First-principles data

r2SCAN run on orthorhombic LiAsF₆·H₂O [Imma] finished: electron mass (along c) = 0.95 m_e, electron mass (along b) = 1.0 m_e, electron mass (along a) = 1.0 m_e
r2SCAN run on tetragonal Cs2 F5 O1 Rb1 Zr1 [I4mm] finished: electron mass (in the ab plane) = 0.54 m_e, electron mass (along c) = 0.45 m_e
r2SCAN run on HoVO4 [I41/amd] finished: electron mass (in the ab plane) = 1.4 m_e, electron mass (along c) = 1.0 m_e
r²SCAN+rVV10 run on LiPbBiCl6 [P-31c] finished: electron mass (in the ab plane) = 1.1 m_e, electron mass (along c) = 0.79 m_e
r²SCAN+rVV10 run on monoclinic C₄H₆O₄Zn [P2₁/c] finished: electron mass (at 4° from the normal to the bc plane) = 3.6 m_e, electron mass (across that direction) = 4.8 m_e
r2SCAN run on orthorhombic C3 Eu1 Na3 O9 [Ama2] finished: electron mass (along b) = 19 m_e, electron mass (along a) = 20 m_e, electron mass (along c) = 42 m_e
r2SCAN run on orthorhombic strontium calcium molybdenum oxide Sr₂CaMoO₆ [Pmmn] finished: electron mass (along b) = 0.98 m_e, electron mass (along a) = 1.4 m_e, electron mass (along c) = 2.0 m_e
r²SCAN+U run on tetragonal ordered Li₂Ge₀.₅Si₀.₅VO₅ [P4̄m2] finished: electron mass (in the ab plane) = 5.6 m_e, electron mass (along c) = 5.1 m_e
r2SCAN run on orthorhombic tantala (Ta₂O₅) [Pbam] finished: electron mass (along b) = 0.47 m_e, electron mass (along a) = 0.63 m_e, electron mass (along c) = 5.1 m_e
r2SCAN run on K2Na3OsO6 [C2/m] finished: electron mass (at 18° from c) = 2.9 m_e, electron mass (at 18° from the normal to the bc plane) = 5.7 m_e
r2SCAN run on monoclinic Ac1 Br1 O4 Ru1 [C2/m] finished: electron mass (along c) = 4.4 m_e, electron mass (along b) = 42 m_e
r²SCAN+rVV10 run on monoclinic As2 B1 Rb3 [C2/c] finished: electron mass (at 4° from the normal to the ab plane) = 0.48 m_e, electron mass (at 4° from a) = 0.54 m_e, electron mass (along b) = 0.57 m_e
r2SCAN run on monoclinic B2 F10 H1 Nd1 [P2₁/m] finished: electron mass (along b) = 1.6 m_e, electron mass (at 2° from [101]) = 8.1 m_e, electron mass (at 14° from [10−1]) = 19 m_e
r2SCAN run on α-AgCuPO₄ finished: electron mass (along b) = 14 m_e, electron mass (at 17° from c) = 40 m_e
r²SCAN+rVV10 run on PtBr3 [R-3] finished: electron mass (in the ab plane) = 4.4 m_e, electron mass (along c) = 2.2 m_e
r²SCAN+rVV10 run on triclinic C₁₀H₁₁ClO₂ [P1̄] finished: electron mass (at 15° from [101]) = 1.8 m_e, electron mass (at 6° from [10−1]) = 2.4 m_e, electron mass (at 2° from the normal to the ac plane) = 24 m_e
r2SCAN run on Mg3MoN4 [Pmn21] finished: electron mass (along a) = 2.4 m_e, electron mass (along c) = 2.8 m_e, electron mass (along b) = 12 m_e
r2SCAN run on RaPb3O4 [P-62c] finished: electron mass (in the ab plane) = 0.30 m_e, electron mass (along c) = 0.75 m_e
r2SCAN run on RbCa2Ta3O10 [P4/mmm] finished: electron mass (in the ab plane) = 0.30 m_e
r2SCAN run on Ga4Sb2O9 [Pbam] finished: electron mass (along a) = 0.51 m_e, electron mass (along c) = 0.60 m_e, electron mass (along b) = 1.4 m_e
r2SCAN run on Na3CuF7 [Cm] finished: electron mass (along [101]) = 4.3 m_e
r²SCAN+rVV10 run on tetragonal At4 Cu1 In1 [I4̄] finished: electron mass (in the ab plane) = 0.19 m_e, electron mass (along c) = 0.25 m_e
r2SCAN run on orthorhombic calcium rhenium oxide CaReO₄ [Pbcn] finished: electron mass (along a) = 2.4 m_e, electron mass (along b) = 2.9 m_e, electron mass (along c) = 3.8 m_e
r²SCAN+rVV10 run on monoclinic rubidium holmium thulium telluride Rb₃Ho₂TmTe₆ [C2/m] finished: electron mass (along b) = 0.41 m_e, electron mass (along a) = 0.41 m_e, electron mass (normal to the ab plane) = 0.71 m_e
r2SCAN run on tetragonal F7 Rb3 Se1 [P4/mbm] finished: electron mass (in the ab plane) = 12 m_e, electron mass (along c) = 1.6 m_e
r²SCAN+rVV10 run on rhombohedral sodium hexahydroxogermanate (Na₂Ge(OH)₆) [R3̄] finished: electron mass (in the ab plane) = 0.43 m_e, electron mass (along c) = 0.40 m_e
r²SCAN+U run on rhombohedral Mn1 O13 Te6 [R3̄] finished: electron mass (in the ab plane) = 3.3 m_e, electron mass (along c) = 6.2 m_e
r²SCAN+rVV10 run on monoclinic potassium barium tin phosphide K₄Ba₂SnP₄ [Cc] finished: electron mass (at 7° from the normal to the bc plane) = 0.28 m_e, electron mass (along b) = 0.30 m_e, electron mass (at 7° from c) = 0.44 m_e
r²SCAN+U run on Tl2HgUI6 [P1] finished: electron mass (at 17° from [1−11]) = 49 m_e
r²SCAN+U run on orthorhombic cesium zinc cobalt oxide Cs₂ZnCoO₄ [Fddd] finished: electron mass (along c) = 17 m_e, electron mass (along a) = 25 m_e
r²SCAN+U run on monoclinic strontium vanadium oxide SrV₄O₁₀ [Cm] finished: electron mass (along b) = 2.1 m_e, electron mass (along a) = 2.8 m_e, electron mass (along c) = 18 m_e
r²SCAN+rVV10 run on orthorhombic cesium copper thorium selenide CsCuThSe₃ [Cmcm] finished: electron mass (along a) = 0.52 m_e, electron mass (along b) = 1.6 m_e, electron mass (along c) = 1.7 m_e